crystal; case; functional; remark; ¹¹⁵In quadrupolar coupling constant C_Q [MHz]
amorphous InGaZnO₄ (a-InGaZnO₄); "In atom (bonded to 6 O; 2.80 Å from the defect) at interstitial H (charge +1; as a hydroxyl; nearest metals Zn at 2.3 Å, Zn at 2.3 Å, Zn at 2.6 Å, Zn at 2.6 Å and In at 2.8 Å)"; LAK on r2SCAN geometries; "such values missed their lab check, which had only other elements; a learned potential made the glass"; -141